Simulation summary

crystal  case  functional  remark  relative energy of the parent bulk polymorph, referenced to bulk monoclinic P21/c [meV per cation]
free-standing (100) slab of tetragonal (P42/nmc) Hf₀.₅Zr₀.₅O₂ with 3 cation layers  indices in the a, b, c = 3.6, 3.6, 5.2 Å setting, Hf/Zr alternating plane by plane, adsorbate-free  one-shot HSE06 on r²SCAN+rVV10 orbitals and geometries  not checked against measurements  125.5
free-standing (112) slab of tetragonal (P42/nmc) HfO₂ with 8 cation layers  atomic oxygen chemisorbed as peroxide, 3 per side in each 36 Å² surface cell, axes of the 3.6 × 3.6 × 5.2 Å cell  r²SCAN on r²SCAN+rVV10 geometries  not checked against measurements  147.5